DFT results

La3Ir2B2N3 [I4/mmm], (112)-oriented surface by DFT-r2SCAN → workfunction 2.78 eV
Sc4TeS2 [Cmcm], (130)-oriented surface by DFT-r2SCAN → workfunction 3.05 eV
HfSiSe [P4/nmm], (001)-oriented surface by DFT-r2SCAN → workfunction 4.75 eV
YGa6 [P4/nbm], (101) surface by DFT-r2SCAN → workfunction 3.97 eV